We ran RPBE on the intrinsic stacking fault on (1 1 1) with displacement vector 1/6[1 1 -2] in fcc Au (remark: not checked against measurements) and found that its stacking fault energy is 0.026 J/m².